Computed values

* VSbO4 (P2_1/m): r²SCAN+rVV10 D_calc 4.30 g cm⁻³, cohesive energy E_c 5.28 eV atom⁻¹; vs lab value: VSbO4 (P42/mnm): density 5980 kg/m³
* VOF2 (P4/nmm): r²SCAN+U D_calc 3.15 g cm⁻³; vs lab value: VOF2 (phase not stated): density 3.396 g/cm³ (293 K, pycnometry)
* LiTa3OsB5 (P-1): DFT-PBE enthalpy of formation -0.5 eV atom⁻¹
* Ba2FeOsO6 (Fm-3m), transition: Néel: PBE+U linear response Weiss constant θ from linear-response J_ij -381 K
* Li2CuVO4 (Pmn2_1): DFT (r2SCAN) electronic part of the relative permittivity at the r²SCAN level 5.19
* Ba3LaSb3 (R3c): hybrid DFT (HSE06) theoretical minimum direct energy gap 1.13 eV
* SiO2 (I-42d): the Bethe-Salpeter equation (on r²SCAN's bands) E_b^BSE (lowest singlet exciton) 1.407 eV, first bright exciton energy above S_1 1203 meV; vs lab value: SiO2 (α-quartz, P3121): exciton binding energy 0.6 eV (single crystal, approximate, absorption edge minus first exciton peak)
* RbVN2 (Cmce): DFT (r2SCAN) cell volume per atom 19 Å^3/atom
* Zn3Fe3O8 (C2/m), double counting: following, kelvin: 600: PBEsol+DMFT at 600 K, paramagnetic paramagnetic DFT+DMFT gap 1.0 eV, largest dynamically screened local magnetic moment along a single axis in the paramagnetic phase (DMFT) 4.7 μ_B, largest single-axis instantaneous local moment from dynamical mean-field theory 4.72 μ_B
* CaHf(BO3)2 (P6_3/m): hybrid DFT (HSE06) theoretical minimum direct energy gap 6.89 eV
* Th2C2Br (C2/m): DFT-PBE cell volume per atom 21 Å^3/atom
* CaO2 (I4_1/acd): DFT (r2SCAN) enthalpy of formation -2.1 eV atom⁻¹; vs lab value: CaO2 (CaC2 type, I4/mmm): formation enthalpy -157.5 kcal/mol, or -2.277 eV/atom (298 K)
* Sr3VO5 (P4/mmm): r²SCAN+U D_calc 5.13 g cm⁻³, decomposition energy (negative if stable) 16 meV atom⁻¹, N(E_F) 0.09 per eV per atom
* Li2SrGe (Pmmn): hybrid DFT (HSE06) theoretical VBM–CBM gap 0.0 eV
* PdB2F8 (P-3): the learned potential PET-MAD, at its own relaxed structure and not DFT's volume V after geometry optimisation with a machine-learned force field 12.33 Å^3/atom, MLIP formation energy (MLIP-relaxed structures) -2.470 eV atom⁻¹, ML-potential decomposition energy (negative if stable, all structures relaxed with the same potential) 75 meV atom⁻¹
* Cs2CuInCl6 (P4/mmm): hybrid DFT (HSE06) theoretical VBM–CBM gap 0.6 eV